DFT results

trigonal MoTiN<sub>2</sub> (space group P-3m1) by PBE -> DOS within ~0.2 eV of E<sub>F</sub> 0.294 states/eV per atom, average Fermi velocity 3.544 10⁵ m/s
(101)-oriented tetragonal Co<sub>2</sub>SrAs<sub>2</sub> surface (space group I4/mmm), d<sub>slab</sub> = 3.8 Å by vdW-DF-cx -> DOS within ~0.2 eV of E<sub>F</sub> 0.950 states/eV per atom, spin polarization P close to the Fermi level -62.87 %, largest local magnetic moment (spin contribution) 0.857 Bohr magnetons
(10-11)-oriented hcp zirconium surface, d<sub>slab</sub> = 14.8 Å by r2SCAN -> DOS within ~0.2 eV of E<sub>F</sub> 1.209 states/eV per atom
Ni4As3Bi (space group Imm2) by LDA -> DOS within ~0.2 eV of E<sub>F</sub> 0.432 states/eV per atom